Computed values

Q: What does DFT (r2SCAN) give for a neutral Sb-on-Cu antisite in Ni8CuSn2Sb (space group Cm) (48-atom cell)?
A: The near-Fermi-level density of states (DOS, window half-width ≈ 0.4 eV) is 0.697 states/eV per atom.

Q: What does DFT (r2SCAN) give for ZrWCoSi2 (space group I-4m2)?
A: The near-Fermi-level density of states (DOS, window half-width ≈ 0.4 eV) is 0.608 states/eV per atom, the degree of spin polarisation around E_F is -14.97 % and the largest atomic spin magnetic moment is 1.563 Bohr magnetons.